Formula & Space group & Case & Theory & Remark & Result \\
\hline
ordered AgAlSe$_{1.5}$S$_{0.5}$ & C2, No. 5 & F$_{\mathrm{S}}$ & r²SCAN with HSE06 band edges & - & transition level above valence band (+1/-1) 1.75 eV; transition level below conduction band (+1/-1) 0.76 eV \\
cadmium selenide (CdSe) & P6$_3$mc, No. 186 & Br$_{\mathrm{Se}}$, 2b site (1/3, 2/3, 0.44) & r²SCAN+rVV10 with HSE06 band edges & - & transition level above valence band (+1/0) 1.54 eV; transition level below conduction band (+1/0) 0.02 eV \\
CaO$_6$Y$_2$Zr & R3, No. 146 & Va$_{\mathrm{O}}$, crystallographic site 9b, atomic coordinates (0.06, 0.67, 0.27) & r²SCAN with HSE06 band edges & further charges may be stable & transition level above valence band (+2/+1) 3.27 eV; transition level below conduction band (+2/+1) 2.96 eV; transition level above valence band (+1/0) 4.43 eV; transition level below conduction band (+1/0) 1.80 eV; transition level above valence band (0/-1) 5.62 eV; transition level below conduction band (0/-1) 0.61 eV \\
Na2Ca3B5O8(SO4)2(OH)2Cl & C2/c & Cl on O's site, site 8f at 0.22 0.03 0.39 & r²SCAN with HSE06 band edges & - & transition level above valence band (+1/-1) 4.64 eV; transition level below conduction band (+1/-1) 2.87 eV \\